Computed values

vanadium aluminum carbide MAX phase (space group #194), Cu_{V}, 1 out of 16 | PET-OMat-S (machine-learned potential) | substitutional energy 2.62 eV
Cd4HgSTe4 (space group #160), Se_{S}, 1 out of 4 | HSE06 hybrid DFT | substitutional energy -0.18 eV
TiNb2Mo (space group #225), W_{Nb}, 1 out of 32 | HSE06 hybrid DFT | substitutional energy -0.07 eV
Sr5Ge3 (space group #140), As_{Ge} (9-fold site), 1 out of 12 | N12 (remark: doubtful: it includes the strain energy of another functional's geometry) | substitutional energy -1.14 eV
Zr4RuN2 (space group Cmcm), Hf substituting for Zr (next to 2 N and 2 Ru), 1 in 16 | DFT (PBEsol) (remark: doubtful: it relaxed to a cell whose proportions differ from the given one's by over 8%) | substitutional energy -0.01 eV
La5Ru2Ga (space group #69), Y_{La} (site 1 of 3), 1 out of 20 | rev-vdW-DF2 (remark: doubtful: it includes the strain energy of another functional's geometry) | substitutional energy -0.30 eV
Ca3MnN4 (space group Pmn21), Na substituting for Ca (site 1 of 2), 1 in 12 | HSE06 hybrid DFT | substitutional energy 2.31 eV
Zr3Si3N8 (space group #146), Ge_{N} (next to 3 Zr), 1 out of 16 | MACE-MPA-0 (machine-learned potential) | substitutional energy 4.70 eV
platinum ditelluride (PtTe2) (space group #164), Ge_{Pt}, 1 out of 9 | SOGGA11 (remark: doubtful: it relaxed to a cell whose proportions differ from the given one's by over 8%) | substitutional energy 1.15 eV
zinc tantalate (ZnTa2O6) (space group #136), Hf_{Ta}, 1 out of 8 | PET-OMAD-S (machine-learned potential) | substitutional energy 0.06 eV
Ag3NbSe2Te2 (space group #35), Zn_{Ag} (site 2 of 2), 1 out of 12 | r2SCAN+rVV10 (remark: doubtful: it includes the strain energy of another functional's geometry) | substitutional energy 0.01 eV
β-MoGe2 (space group I4/mmm), W substituting for Ge, 1 in 18 | r2SCAN meta-GGA | substitutional energy 2.55 eV
Cd5ZnS4Se2 (space group #1), Cl_{S} (site 1 of 4), 1 out of 8 | HSE06 hybrid DFT | substitutional energy 1.02 eV
ThOPo (space group P4/nmm), As substituting for Po, 1 in 8 | PET-MAD-S 1.6 (machine-learned potential) | substitutional energy 0.61 eV
B5P3AsSb (space group R3m), Ge substituting for P (site 3 of 3), 1 in 12 | DFT (PBEsol) | substitutional energy 1.42 eV
Sc4AgZn2In (space group #166), Mg_{Zn}, 1 out of 8 | DFT-LDA (remark: doubtful: it includes the strain energy of another functional's geometry) | substitutional energy 0.57 eV
MgLa2Ir3Ge4 (space group #115), Cd_{Mg}, 1 out of 4 | r2SCAN+SOC (remark: doubtful: it includes the strain energy of another functional's geometry) | substitutional energy 0.59 eV
YAu2Ga2 (space group #139), Li_{Ga}, 1 out of 10 | DFT (PBEsol) | substitutional energy -0.16 eV
Fe2PtNiN (space group P4/mmm), Ru substituting for Fe, 1 in 12 | PET-OMat-S (machine-learned potential) | substitutional energy 1.13 eV
La3Al2O7 (space group #139), In_{Al}, 1 out of 8 | HSE06 hybrid DFT | substitutional energy 5.21 eV
RbKAg2Te2 (space group #164), Pb_{Ag}, 1 out of 8 | MACE-MPA-0 (machine-learned potential) | substitutional energy 0.73 eV
MnCo2Ge (space group Fm-3m), Ga substituting for Ge, 1 in 8 | PET-OMat-S (machine-learned potential) | substitutional energy -0.08 eV
Ba3Hf2ZrO9 (space group #164), N_{O} (next to 1 Hf and 1 Zr), 1 out of 18 | r2SCAN meta-GGA | substitutional energy 5.56 eV
Ni3In (space group #221), Zr_{Ni}, 1 out of 24 | r2SCAN meta-GGA | substitutional energy -0.30 eV